| Formula | Symmetry | Method | Calculated energy gap [eV] |
|---|---|---|---|
| MgNaAs | P4/nmm | HSE06 | 1.78 |